Computed values

methylated amorphous SiO<sub>2</sub> as a model for SiOCH, with 2.8 Si–CH<sub>3</sub> nm⁻² and 1.4 OH nm⁻², reaction O-H* + Ru(cymene)(chd) → O-Ru(chd)(cymene·H)* (Ru(cymene)(chd) = (1,3-cyclohexadiene)(p-cymene)ruthenium) at a full inhibitor layer of acetic acid (bound by AcOH + OH* → C2H3O2* + H2O; 0.7 per nm²), lateral cell area: 1.45 nm² / r2SCAN+rVV10 (remark: an unconfirmed saddle; one patch of a glass that a learned potential made; the slab may have a lower form) / Bader charge of the reacting O atom at the transition state -1.42 e / Bader charge of the reacting H atom at the transition state 0.35 e / Bader charge of the reacting Ru atom at the transition state 0.76 e / Bader charge of the reacting C atom at the transition state -0.14 e
gas-phase abstraction Rh(MeCp)(chd) + H → Rh(cyclo[C(CH2)CHCHCHCH])(chd) + H2, chd: 1,3-cyclohexadiene / PBE0-D3(BJ)//ωB97X-D3(BJ) (remark: the same calculation in ωB97M-V missed its lab check on transition metals' reaction enthalpies) / reaction enthalpy at 298 K -47.7 kJ/mol
Si(110), with one H on each top Si atom, MoO2Cl2 adsorbed, 1.25 nm² cell, gas at 10 Pa / transition-state theory on optB88-vdW//r2SCAN+rVV10 (remark: not checked against measurements) / log10 of the equilibrium fractional coverage by the intact molecule, ignoring reactions (250 °C) -8.8
gaseous SnCl2(OH), name: dichloro(hydroxo)tin / ωB97M-V without VV10//ωB97X-D3(BJ) / dipole moment 2.45 D
beta-Si<sub>3</sub>N<sub>4</sub> (P6<sub>3</sub>/m), complex of the H interstitial and C incorporated on the Si sublattice, q = +1, point group C1 / HSE06 at r2SCAN's lattice / bond length H-N (at the defect) 1.004 Å / distance H···N (to the nearest acceptor that the defect's H faces) 2.066 Å / mean distance from C to 3 N neighbours (for the defect's C) 1.391 Å
aqueous cleavage of the Si-H bond of Si(BH3⁻)(SiH3)(OH)-H (a cluster model of silicon with boron) by water, direct pathway with no adduct intermediate, in pure water, 3 extra water molecules treated explicitly / ωB97M-V/SMD//B3LYP-D4 (remark: this method missed its lab check) / Gibbs energy of the reactant complex relative to the separated reactants (25 °C) 18.9 kJ/mol / Gibbs energy of the transition state relative to the separated reactants (Si-O forms, Si-H breaks and 3 H transfers, 25 °C) 147.9 kJ/mol / Gibbs energy of the product complex relative to the separated reactants (25 °C) -62.1 kJ/mol
gas-phase ion-pair formation e⁻ + MoCl(OEt) → MoCl⁻ + OEt⁺ (rearranged) + e⁻ / CCSD(T)//ωB97X-D3(BJ) (remark: not checked against measurements; a ground state's spin is unsure) / thermochemical threshold energy at 0 K 8.77 eV
ordered Hf<sub>0.5</sub>Zr<sub>0.5</sub>O<sub>2</sub> (Pc), Mg incorporated on the Hf sublattice, polar orthorhombic phase, Hf and Zr in alternate (001) planes, charge -2, atom: O with 2 Zr at 2.07 to 2.21 Å, 1 Hf at 2.15 Å and 1 Mg at 2.29 Å, 2.3 Å from the defect / HSE06 ΔSCF on r2SCAN geometries (remark: such values missed their lab check) / core-level O 1s binding-energy shift (relative to the same site in the perfect crystal) -0.82 eV / core-level O 1s binding-energy shift (relative to the mean over O's sites in the perfect crystal) -0.57 eV
an extra Ru atom in amorphous Ga2O3, charge +4, Fermi level at mid-gap, mean over cells' lowest sites / HSE06 on r2SCAN geometries (remark: not checked against measurements; a learned potential made the glass) / solution energy (against a free Ru atom) -5.58 eV
α-PbO2-type TiO2 with 1 Sc for Ti and 1 Ta for Ti in 16 formula units, lowest arrangement found, stress-free, space group P1 / HSE06 on r2SCAN+rVV10 geometries (remark: not checked against measurements; the α-PbO2-type cell's phonons weren't tested) / theoretical band gap 4.32 eV
gaseous GaMe(tBu)⁺, cation of: (tert-butyl)(methyl)gallium / ωB97M-V//ωB97X-D3(BJ) / ground-state spin multiplicity 1
amorphous In-Ga mixed oxide with a molar In-to-Ga ratio of 1:5, O atom (bonded to 3 Ga; 3.58 Å from the defect) at interstitial H (charge -1; as H on metal; nearest metals Ga at 1.6 Å, Ga at 2.6 Å, Ga at 3.1 Å, Ga at 3.2 Å and Ga at 3.3 Å) / r2SCAN meta-GGA (remark: such values missed their lab check; a learned potential made the glass; usually not the lowest form at this charge) / quadrupole coupling C_Q of ¹⁷O 5.77 MHz / field-gradient asymmetry η 0.15